Calculated properties

According to DFT (LDA), the (100) surface of BaWFeP2 (I-4m2) (5.8 Å film) has a computed band gap of 0.0 eV.
At the DFT-HSE06 level, a (100) thin film of BaMnFeP2 (barium manganese iron phosphide) (~8 Å thick, outermost Mn replaced by V) (remark: doubtful) shows a work function of 3.5 eV.
According to DFT-PBEsol, the (1 1 0) surface plane of intermetallic TiVMoCo (F-43m) (film thickness 10.5 Å) has a work function of 4.6 eV.
According to DFT-HSE06, the (101) surface of VSn2 (I4/mcm) (8.3 Å film) has a work function of 4.2 eV.
At the WC level, the (1 0 1) surface plane of intermetallic Ca2LaZn3 (P4/mmm) (film thickness 10.3 Å) shows a density of states within about 0.2 eV of the Fermi level of 0.834 states/eV per atom.
According to LAK, Ge substituting for As (site 1 of 2) in Ga2Al2As3Sb (Cmm2) (1 in 12) has a computed widest gap near the Fermi level of 1.043 eV and a computed gap between filled and empty levels of 0.000 eV.
At the DFT-r2SCAN level, intermetallic Co6GaAl5 (Cmmm) shows a density of states within about 0.4 eV of the Fermi level of 0.472 states/eV per atom.
According to DFT-HSE06, LiAgAl2S4 (lithium silver aluminum sulfide) (I-4) has a lattice constant a of 5.659 Å and a lattice constant c of 10.29 Å.
At the r²SCAN+SOC level, the (001) surface of Nb2Sn (I4/mmm) (9.1 Å film) shows a work function of 3.5 eV.
At the DFT-r2SCAN level, intermetallic Ba2Pd4Zn3Ga (P-4m2) shows a density of states within about 0.4 eV of the Fermi level of 0.423 states/eV per atom.
At the HSEsol+SOC level, the (1 0 0) surface plane of intermetallic TaPt2Ni (Pmmn) (film thickness 11.0 Å) shows a density of states within about 0.2 eV of the Fermi level of 0.311 states/eV per atom.
According to DFT-r2SCAN, the (10-11) surface plane of Ni2Se3 (nickel selenide) (R-3c) (film thickness 10.0 Å) has a density of states within about 0.2 eV of the Fermi level of 0.554 states/eV per atom.
At the PET-MAD-S 1.6 (machine-learned potential) level, intermetallic HfNbPt14 (Cmmm) shows a transverse speed of sound in a polycrystal of 2.033 km/s and an elastic Debye temperature of 271.6 K.
At the DFT-r2SCAN level, the (11-20) surface plane of intermetallic W4Mo3 (R3m) (film thickness 6.7 Å) shows a computed band gap of 0.0 eV.
At the DFT-HSE06 level, a neutral aluminum vacancy (V_Al) (site 7 of 7) in Al7P6As (R3m) (56-site supercell) (remark: doubtful: the moment doesn't fit the electron count, so bands are partly filled on this k-mesh) shows a computed widest gap near the Fermi level of 0.850 eV, a computed gap between filled and empty levels of 0.000 eV, a net spin moment of the cell of 1.5 μB and a largest spin moment on one atom of 0.317 μB.
According to DFT-r2SCAN, the (1 1 0) surface plane of In2Cs2As2O (C2/m) (film thickness 12.1 Å) has a surface energy of 0.4 J/m2.